DFT results

La₂Zn₂In in P4/mbm, #127 by DFT (r2SCAN) → cell volume per atom 25.6 Å³/atom
Ti₂Fe₂Co₂InAl in P4̄m2, #115 by DFT (r2SCAN) → imaginary part of the interband dielectric function at 3 eV 20, imaginary part of the interband dielectric function at 5 eV 8.2
BaCd(SeO3)2 in Pnma by DFT (r2SCAN) → enthalpy of formation -1.59 eV atom⁻¹
InCrUO6 in P-31c by r²SCAN+U → Cr magnetic moment 2.41 μ_B, U magnetic moment 0.11 μ_B
FrRb2PtO2 in Pnnm by r²SCAN+rVV10 → shortest Pt–O distance 1.94 Å, shortest Rb–O distance 2.68 Å, shortest Fr–O distance 3.22 Å
ZrCu₂ in Cmcm, #63 by DFT (r2SCAN) → Zr-4d N(E_F) per eV per Zr atom 0.61, Cu-3d N(E_F) per eV per Cu atom 0.054
Rh₃PtGa in C2/c, #15 by hybrid DFT (HSE06) → calculated E_gap 0.00 eV
C11H12N4O in P-1 by r²SCAN+rVV10 → hole effective mass along a 1.8 m0
La₄AgAu₃ in Pm, #6 by DFT (r2SCAN) → shortest Ag–Au distance 3.01 Å, Au–Au nearest-neighbor distance 3.12 Å, shortest La–Au distance 3.12 Å
V₄O₃F₉ in C2, #5 by r²SCAN+U → theoretical density 3.53 g/cm^3
NaSr₃CoO₆ in R3̄c, #167 by r²SCAN+U → hole effective mass m_h* in the (001) plane 4.0 m0, hole eff. mass (c direction) 3.0 m0
Y₂Ir₃Ga in R3̄m, #166 by DFT (r2SCAN) → total DOS at the Fermi energy calculated with SOC 0.52 per eV per atom